DFT results

HISS+SOC gives tetragonal GaAcCaO4 [I4mm] (on the lattice of SrAcGaO4) a computed band gap of 5.57 eV.
DFT-PBEsol gives tetragonal GaAlIn2S4 [I-42m] (remark: without LO-TO splitting) a highest zone-center phonon of 467 cm-1.
PBEsol+SOC gives MnCo2Ni2 [C2/m] a magnetic moment of 1.18 μB/atom.
revM06 predicts that monoclinic SnK4GeSe2Te2 [Pm] has a computed band gap of 2.71 eV.
GFN1-xTB (tight binding) predicts that orthorhombic SnGe5 [Imm2] (+3% biaxial strain in the (010) plane) has a lowest optical phonon at the zone centre (negative if imaginary) of 56.39 cm⁻¹.
DFT (LDA) predicts that monoclinic Ca2Ta2O7 (calcium pyrotantalate) [C2/m] has a computed band gap of 4.48 eV.
DFT-r2SCAN predicts that tetragonal CuHfSc2 [P4/mmm] has a lattice constant a of 3.165 Å, a lattice constant c of 8.022 Å, a density of 6.861 g/cm³ and a mean distance to the nearest neighbour of 2.902 Å.
DFT-PBEsol predicts that Hg2Pb2AsP2Sb [C2] has an elastic Debye temperature of 161.8 K.
PET-OMat-S (machine-learned potential) predicts that rhombohedral Al2Ga3P2Sb3 [R3m] has a volume of 26.0 Å³/atom.
SevenNet-l3i5+D3(BJ) (machine-learned potential) gives monoclinic SnKFI2 [P2_1/m] (remark: doubtful: it relaxed to a cell whose proportions differ from the given one's by over 8%) a formation energy of -1.68 eV/atom.
DFT-r2SCAN predicts that trigonal MnPbCs2Br6 [P-3m1] has a lowest optical phonon at the zone centre (negative if imaginary) of 26.04 cm⁻¹.
DFT-PBEsol gives orthorhombic AgPdSrBa [Amm2] a volume of 29.7 Å³/atom.
HISS predicts that trigonal SnGe12Si3 [P3m1] (+3% biaxial strain in the (0001) plane, other dimensions held) has a computed band gap of 0.29 eV.
LAK predicts that trigonal InSc2N3 [P-3m1] (-3.6% biaxial strain in the (0001) plane, other dimensions held) has an energy relative to the unstrained cell of 55.31 meV/atom and a mean in-plane stress, positive in tension of -21.63 GPa.
DFT-PBEsol gives tetragonal Ti2N2O [I4/mmm] (remark: without LO-TO splitting) a highest zone-center phonon of 773 cm-1.
DFT-r2SCAN gives VPbO2 [R-3m] (-1% uniaxial strain along [11-20]) (remark: doubtful: the cells may be in different spin or electronic states, so their differences needn't come from the stated change; without LO-TO splitting) a highest zone-center phonon of 522 cm-1.